Calculated properties

Hf3ZrC2S2 in No. 156; AM05; mean density of states in a window of roughly ±0.4 eV centred on EF 0.207 states/eV per atom
Y4Pd3Cu in No. 25, neutral Y vacancy (next to 1 Cu and 6 Pd), cell size N_atoms = 32; OFR2; mean density of states in a window of roughly ±0.4 eV centred on EF 0.686 states/eV per atom
Au4SiSb11Se12 in No. 8; LDA; mean density of states in a window of roughly ±0.4 eV centred on EF 0.348 states/eV per atom
Sc3Ru3BP2 in P-62m; HSE06; mean density of states in a window of roughly ±0.4 eV centred on EF 0.118 states/eV per atom
NbNiCuAl in F-43m, neutral Nb vacancy, 32-atom cell; r2SCAN+rVV10; mean density of states in a window of roughly ±0.4 eV centred on EF 0.350 states/eV per atom
Y4PtZn2Al in No. 166; PBEsol; mean density of states in a window of roughly ±0.4 eV centred on EF 0.587 states/eV per atom
Ru3CoNi2Al6 in No. 38; HSE06 (remark: doubtful); mean density of states in a window of roughly ±0.4 eV centred on EF 0.248 states/eV per atom
La2SbTe3 in No. 129, P replacing Te (site 1 of 3), doped with 8.33% phosphorus; AM05; mean density of states in a window of roughly ±0.4 eV centred on EF 0.284 states/eV per atom